Calculated properties

With r2SCAN, we obtain for AlSi4C4N (space group Cmc21, no. 36) a net moment of 0.0 μB/atom.

Calculations on Ga2Al2Ge3SiSe4 (space group R3m, no. 160) with r²SCAN+rVV10 yield a bulk modulus of 38 GPa.

Calculations on CsBa3(CN2)(N3)F4 (space group P21212) with G₀W₀@r²SCAN yield a calculated band gap by G0W0 of 5.62 eV.

With PET-OMat corrected by r²SCAN+U, by classical dynamics, we obtain for CeTi2O6 (space group C2/m) (element: O, temperature: 1200, vacancies: 2) a log10 of O's tracer diffusion coefficient (or its upper limit) at 1200 K with 2% of its sites empty, in dynamics under a potential corrected by DFT of -7.13 cm²/s, a log ionic conductivity of O (or its upper limit) at 1200 K with 2% of its sites empty of -1.43 log₁₀ of S/cm and an activation energy of O's diffusion with 2% of its sites empty, in dynamics under a potential corrected by DFT of 0.62 eV.